Computed values

At the RPBE level, NbN (niobium mononitride) (space group #225) (stretched equally in all directions within (100), thickness unconstrained) (remark: in r2SCAN the structure is unstable, or nearly so, even before it's strained) shows an in-plane Cauchy stress (σ1 + σ2)/2 under 0.8% biaxial strain of 5.30 GPa, an in-plane Cauchy stress (σ1 + σ2)/2 under 2% biaxial strain of 12.0 GPa, an in-plane Cauchy stress (σ1 + σ2)/2 under 4% biaxial strain of 20.8 GPa, an in-plane Cauchy stress (σ1 + σ2)/2 under 6% biaxial strain of 27.0 GPa, an in-plane Cauchy stress (σ1 + σ2)/2 under 8% biaxial strain of 30.9 GPa and an in-plane Cauchy stress (σ1 + σ2)/2 under 10% biaxial strain of 33.1 GPa.
According to PBEsol, TiAl (titanium aluminide) (space group #123) (L1₀, equal biaxial tensile strain in (001), normal direction relaxed) (remark: past the first instability in r2SCAN) has an in-plane Cauchy stress (σ1 + σ2)/2 under 8% biaxial strain of 8.91 GPa, an in-plane Cauchy stress (σ1 + σ2)/2 under 9% biaxial strain of 9.01 GPa, an in-plane Cauchy stress (σ1 + σ2)/2 under 9.5% biaxial strain of 8.87 GPa and an in-plane Cauchy stress (σ1 + σ2)/2 under 10% biaxial strain of 8.47 GPa.